Calculated properties

GaB3N4 (space group P-43m); B3LYP; longitudinal wave velocity of the polycrystalline aggregate 11.87 km/s; shear sound speed (polycrystalline) 7.367 km/s; θD^el 1250 K
InAl2Sb3 (space group Imm2); PBEsol; longitudinal wave velocity of the polycrystalline aggregate 4.211 km/s; shear sound speed (polycrystalline) 2.333 km/s; θD^el 246.4 K
SrPb3S4 (space group Pm-3m); PBEsol; longitudinal wave velocity of the polycrystalline aggregate 3.872 km/s; shear sound speed (polycrystalline) 2.165 km/s; θD^el 242.4 K
orthorhombic As1 Ca2 Cu2 Sb1 (space group Imma); PBEsol; longitudinal wave velocity of the polycrystalline aggregate 4.541 km/s; shear sound speed (polycrystalline) 2.612 km/s; θD^el 315.3 K
monoclinic Ag2 Au3 La2 Pd4 Pt1 (space group Pm); PBEsol; longitudinal wave velocity of the polycrystalline aggregate 4.029 km/s; shear sound speed (polycrystalline) 1.985 km/s; θD^el 250.5 K
cubic Cs3 Na1 S1 (space group Pm-3m); PET-MAD-S 1.6 (machine-learned potential); longitudinal wave velocity of the polycrystalline aggregate 2.323 km/s; shear sound speed (polycrystalline) 1.237 km/s; θD^el 102.8 K
orthorhombic B1 Hf4 N1 (space group Cmmm); PBEsol; longitudinal wave velocity of the polycrystalline aggregate 4.779 km/s; shear sound speed (polycrystalline) 2.601 km/s; θD^el 341.2 K
triclinic ordered Sn0.75Ge0.25S2 (space group P1); PBEsol; longitudinal wave velocity of the polycrystalline aggregate 2.635 km/s; shear sound speed (polycrystalline) 1.549 km/s; θD^el 171.2 K